Computed values

[r²SCAN] SiGe (001) covered by ZrN: interface energy = 1.59 J/m²
[r2SCAN+rVV10] PbTi3O7 (001) grown on LaTaO4 (011), lattice match 2: work of separation = 1.34 J/m², shortest distance across = 1.82 Å, interface dipole = 0.227 eV
[HSE06 + spin-orbit coupling] InGaAs (In fraction 0.6875)/InAlAs (In fraction 0.6875) heterostructure, strained to In0.6875Ga0.3125As (001): electron barrier from the first layer into the second = 0.377 eV, hole barrier from the first layer into the second = 0.147 eV, calculated first layer's gap = 0.457 eV, calculated second layer's gap = 0.982 eV
[HSE06 + spin-orbit coupling] Zn0.125Cd0.875Te/Zn0.5625Mg0.4375Se0.125Te0.875 on Zn0.25Cd0.75Te(001): electron barrier from the first layer into the second = 0.536 eV, hole barrier from the first layer into the second = 0.234 eV, calculated first layer's gap = 1.30 eV, calculated second layer's gap = 2.07 eV
[r²SCAN] TiV3C4 (titanium vanadium carbide) (space group Pm-3m): formation energy = -0.63 eV per atom
[r2SCAN+rVV10] film of Bi (0001) on B-type pentoxide-structured Ta2O5 (110): spacing = 2.31 Å
[r2SCAN+rVV10 with HSE06 band edges] Sc2O2S (0001) on a FeAs2 (001) substrate: valence offset (film less substrate) = -1.39 eV, conduction offset (film less substrate) = 0.529 eV
[r2SCAN+rVV10] P6/mmm TaB2(10-11) on P-62m TaN(10-10), fit 4: work of separation = 3.11 J/m², shortest distance across = 1.49 Å, contact potential = -0.197 eV
[r2SCAN+rVV10 with HSE06 band edges] Pd (110) contact on InGaP2 (112) [zincblende (110)], lattice match 4 (remark: this method failed a lab check: a barrier's change between two metals on one substrate): electron barrier = 0.917 eV, hole barrier = 0.863 eV
[r2SCAN+rVV10] Ni3Si (110) grown on MnSb (10-10), lattice match 2: work of separation = 2.88 J/m², shortest distance across = 2.40 Å, contact potential = -0.461 eV
[r2SCAN+rVV10 with HSE06 band edges] P-3m1 Cs2PtC2(10-10) on I41/amd Mg2NF(101): valence offset (film less substrate) = 1.16 eV, conduction offset (film less substrate) = -0.994 eV
[HSE06 + spin-orbit coupling] Ge/Si0.59375Ge0.28125Sn0.125 heterostructure, strained to Si0.03125Ge0.96875 (110): electron barrier from the first layer into the second = -0.187 eV, hole barrier from the first layer into the second = 0.302 eV, calculated first layer's gap = 0.710 eV, calculated second layer's gap = 0.825 eV
[r2SCAN+rVV10] LaCuOS (101) grown on rhombohedral Al2O3 (0001): work of separation = 1.66 J/m², shortest distance across = 1.76 Å, interface dipole = -0.567 eV
[r2SCAN+rVV10 with HSE06 band edges] Au (111) contact on RbErS2 (0001), lattice match 2 (remark: this method failed a lab check: a barrier's change between two metals on one substrate; 4f levels left out): electron barrier = 2.88 eV, hole barrier = 0.281 eV
[r2SCAN+rVV10] Al (111) grown on FeSn (0001): work of separation = 3.07 J/m², shortest distance across = 2.46 Å, contact potential = -0.566 eV
[r2SCAN+rVV10 with HSE06 band edges] Sc4C3 (110) on a GaAs (110) substrate: valence offset (film less substrate) = 1.26 eV, conduction offset (film less substrate) = 0.919 eV
[r2SCAN+rVV10] SrGa4 (101) grown on SrP (10-10) (remark: this method failed a lab check: work of separation): work of separation = 1.44 J/m²
[r2SCAN+rVV10] Pnma LaYO3(100) on C2/m Al2O3(100): work of separation = 1.32 J/m², shortest distance across = 1.85 Å, interface dipole = -0.986 eV
[r2SCAN+rVV10] ZnO2H2 (101) grown on rhombohedral Al2O3 (01-12), lattice match 2: work of separation = 2.11 J/m², shortest distance across = 1.63 Å, interface dipole = -0.754 eV
[r2SCAN+rVV10] InGaP2 (100) [zincblende (110)] grown on YScO3 (001): work of separation = 1.51 J/m², shortest distance across = 1.92 Å, interface dipole = 1.40 eV
[r²SCAN] GaSb (110) covered by IrSi: interface energy = 1.01 J/m²
[r2SCAN+rVV10] TiN (100) grown on monoclinic ZrO2 (110): shortest distance across = 2.01 Å, interface dipole = 0.218 eV
[r2SCAN+rVV10 with HSE06 band edges] Ge (100) on a BaSnO3 (110) substrate, lattice match 3: valence offset (film less substrate) = 3.13 eV, conduction offset (film less substrate) = 1.22 eV
[r2SCAN+rVV10] WS2 (0001) grown on Rb2O (111): work of separation = 0.360 J/m², shortest distance across = 3.32 Å, interface dipole = 2.63 eV